Calculated properties

When Nb2Pd6Pt (space group #12) is calculated with DFT-r2SCAN, the g(EF) is 0.54 per eV per atom. We ran DFT-r2SCAN on CuSn2Y2 (space group #12) and found that its g(EF) is 0.42 per eV per atom. We ran DFT-r2SCAN on Cr3Hf2Mo (space group #166) and found that its g(EF) is 0.56 per eV per atom. We ran DFT-r2SCAN on Ge3Ni12Ta (space group #123) and found that its g(EF) is 0.22 per eV per atom. When Cr3Mn3B4 (space group Amm2) is calculated with DFT-r2SCAN, the g(EF) is 0.36 per eV per atom. When AgAl3La (space group #119) is calculated with DFT-r2SCAN, the g(EF) is 0.28 per eV per atom. We ran r2SCAN+rVV10 on CrSe6Ta2 (space group #12) and found that its g(EF) is 0.26 per eV per atom. When Li8PbSn2 (space group #166) is calculated with DFT-r2SCAN, the g(EF) is 0.18 per eV per atom.